Computed values

At the a search for surface states (r2SCAN) level, Cu2InAlSe4 (I-4) (remark: may differ on a face or cut of like energy) shows a computed intrusion of empty surface bands into the bulk gap of 0.00 eV, a computed energy by which filled surface states extend into the bandgap of 0.00 eV and a computed portion of the bandgap spanned by surface states of 0.00 eV.
According to r2SCAN+rVV10, Tl2ZnCl8 (C2/m) has a compression modulus of 18 GPa.
According to DFT-r2SCAN, the (30$\bar{3}$1) surface of ε-NiIn (no spin) has a surface energy per unit area of 1.36 J/m2.
According to DFT-r2SCAN, the (31$\bar{2}$) surface of Hf$_2$Ti$_3$C$_4$ (C2/m) has a surface energy per unit area of 1.92 J/m2.
At the DFT-r2SCAN level, the (100) surface of Li$_4$Ge$_5$O$_{12}$ (P$\bar{1}$) shows a surface energy per unit area of 1.19 J/m2.
According to r2SCAN+rVV10, Mg$_4$CoIn$_7$Sn$_4$As$_{16}$ (I$\bar{4}$) has an enthalpy of formation of -0.32 eV/atom.
At the DFT-r2SCAN level, the (102) surface of RaNb2O6 (P21/c) shows a surface energy per unit area of 0.90 J/m2.
According to DFT-r2SCAN, Y2TeSe (R3m) has a modulus of rigidity of 36 GPa and a Young's modulus E of 93 GPa.
At the DFT-r2SCAN level, Hg$_3$ZnS$_4$ (P$\bar{4}$3m) shows an ion-clamped dielectric constant (r²SCAN) of 8.70.
According to DFT-HSE06, Sn$_2$GeO$_6$ (P4$_2$/mnm) has a computed energy gap of 2.94 eV.
At the an optimally tuned hybrid (PBE-based) level, scheelite-type scandium vanadate (I4$_1$/a) shows a computed difference between the minimum direct gap and the fundamental gap with the optimally tuned hybrid functional of 0.00 eV, a tuned fraction of short-range exact exchange of 19.6 % and a Wannier function spread (tuning orbital) of 1.10 Å².
According to DFT-r2SCAN, Ti$_6$C$_5$ (C2/m) has a density ρ of 4.75 g/cc, a cohesion energy of 6.95 eV/atom and a total density of states (TDOS) at E$_F$ of 0.332 per eV per atom.
According to DFT-r2SCAN, AcSc$_{11}$Al$_{12}$N$_{24}$ (Pm) has a total magnetic moment per atom of 0.00 μ_B/atom.
According to DFT-r2SCAN, orthorhombic SmFe2Al (Pmma) has an enthalpy of formation of -0.21 eV/atom.
According to DFT-r2SCAN, NaSnF$_5$ (C2/c) has an enthalpy of formation of -2.83 eV/atom.
According to DFT-r2SCAN, the (130) surface of CaLa$_8$Ir$_4$ (I4/m) (remark: perhaps lowered by a distortion) has a surface energy per unit area of 0.64 J/m2.